{"formula": "the aqueous oxidation of the Ge-Ge bond of GeH2(GeH3)-GeH3 (a cluster model of germanium) by HO2⁻", "case": "1 further explicit water, etchant at 1 mol/L, one-step oxidation", "xc": "ωB97M-V/SMD//B3LYP-D4", "remark": "this method missed its lab check; with so few waters the barrier may be far off; ωB97M-V's barriers for Ge and SiGe are far above those from measured etch rates", "Δ‡G at 25 °C (greatest increase from the reactants or any preceding local minimum) [kJ mol⁻¹]": 112.8, "lg(k/s⁻¹) per bond from Eyring theory at 25 °C and c(etchant) = 1 mol/L": -7.0, "base-10 logarithm of the second-order rate constant per bond in L/(mol·s) from the Eyring equation at 25 °C and infinite dilution": -7.0}
{"formula": "HfO2/SiO2 on Si0.5Ge0.5(001) strained to Si", "case": "Si atom (bonded to 1 O at 1.70 Å, 1 Si at 2.42 Å and 1 Ge at 2.47 Å; 0.0 Å from the defect's centre; at the Si0.5Ge0.5/SiO2 interface at the channel's lower face) at a Si dangling bond (backed by one Ge, one O and one Si) (charge -1; at the Si0.5Ge0.5/SiO2 interface at the channel's lower face) in a stack", "xc": "r2SCAN ΔSCF on HSE06 geometries", "remark": "atoms' shifts narrowly missed their lab check; one small model of the interface; the alloy is an ordered stand-in; the frozen core made Si's shifts 12% too large in test molecules", "defect-induced shift in the Si 2p binding energy of the same atom [eV]": -1.48}
{"formula": "second transition state (TS2) in the mechanism by which HF cleaves the Si–O bond of Si(OH)2F-OSi(OH)3 (a cluster representing SiO2) in water", "case": "1 further explicit water, etchant at 1 mol/L, associative path; at this point: H transfer", "xc": "B3LYP-D4/C-PCM", "Si–O distance to the leaving group [Å]": 1.663, "imag. freq. (abs. value) [cm^-1]": 258}
{"formula": "fluorinated monoclinic HfO2(001), with 7.6 bridging F per nm²", "case": "C atom (bonded to H and 2 C) of intact adsorbed acetylacetone (enol), coverage 0.95 per nm²", "xc": "PBEsol ΔSCF on r2SCAN+rVV10 geometries", "remark": "its lab check passed, but had no case like this; one of several forms of this termination; the surface is metastable, as it has a lower form", "C 1s binding energy (referenced to the vacuum level of the adsorbate-free surface, calibrated to one measured line) [eV]": 290.79}